Calculated properties

rhombohedral TiW2Mo4Al (space group R3m, No. 160), R3m ordering, 75% unlike pairs
functional: optB88-vdW
remark: doubtful: it includes the strain energy of another functional's geometry
energy per atom referenced to the R-3m-ordered phase with 100% unlike pairs: 5.625 meV per atom

rhombohedral VFe4AlSi2 (space group R3m, No. 160), R3m ordering, 25% unlike pairs
functional: vdW-DF2
remark: doubtful: it includes the strain energy of another functional's geometry
energy per atom referenced to the R-3m-ordered phase with 100% unlike pairs: 83.60 meV per atom

rhombohedral TiNb2Ru4Al (space group R3m, No. 160), R3m ordering, 50% unlike pairs
functional: DFT-HSE06
remark: doubtful: it includes the strain energy of another functional's geometry
energy per atom referenced to the R-3m-ordered phase with 100% unlike pairs: 14.95 meV per atom

rhombohedral MnFeCo4Ga2 (space group R3m, No. 160), R3m ordering, 50% unlike pairs
functional: MACE-MPA-0 (machine-learned potential)
energy per atom referenced to the R-3m-ordered phase with 100% unlike pairs: 56.23 meV per atom